Simulation summary

| crystal | symmetry | system | theory | remark | EA [eV] | expt. |
|---|---|---|---|---|---|---|
| ZrSSe | No. 156 | 2D form, 1 layer | r²SCAN | doubtful | 5.1 | - |
| lanthanum hexaboride | No. 221 | (111) facet, 4.8 Å film | PBEsol | - | 3.9 | - |
| arsenic | No. 64 | 2D form, 1 layer | optB88-vdW | - | 4.0 | - |
| 2H-tin disulfide | - | 2D form, 3 layers | r2SCAN+D3(BJ) | - | 5.2 | SnS2 (P-3m1): electron affinity 4.16 eV (single crystal, 300 K, slight surface contamination, possible band bending, XPS and IPES) |
| GaAlAs2 | Pmn21 | (100) surface, 8.1 Å film | PBE | - | 4.0 | - |
| hafnium oxide | No. 137 | (100) facet, 5.3 Å film | r²SCAN | - | 1.8 | HfO2 (phase not stated): electron affinity 2.7 eV |
| molybdenum trioxide-II | - | 2D form, 1 layer | vdW-DF-cx | - | 6.9 | MoO3 (Pnma): electron affinity 6.4 eV |
| cristobalite-type germanium dioxide | No. 92 | (001) facet, 5.5 Å film | HSE06@PBE | - | 5.8 | - |
| SnSiO4 | Cmmm | (010) surface, 12.9 Å film | PBE | - | 5.7 | - |
| GaAlO3 | R3c | (11-20) surface, 9.9 Å film | HSE06@PBE | - | 4.6 | - |
| cassiterite (tin dioxide) | - | (110) facet, 13.5 Å film | r²SCAN | - | 6.5 | SnO2 (P42/mnm): electron affinity 4.45 eV |
| GeSiN2O | No. 8 | (010) facet, 4.5 Å film | RPBE | - | 5.4 | - |
| Sc2SeS2 | - | 2D form | HSE06 | - | 4.7 | - |
| wurtzite indium phosphide | No. 186 | (11-20) facet, 8.4 Å film | vdW-DF-cx | - | 3.8 | InP (zincblende, F-43m): electron affinity 4.35 eV (300 K) |
| InGaAlN3 | P21 | (001) surface, 9.8 Å film | PBEsol+D3(BJ) | - | 4.5 | - |
| SnSSe | No. 186 | 2D form, 1 layer | optB86b-vdW | doubtful | 5.5 | - |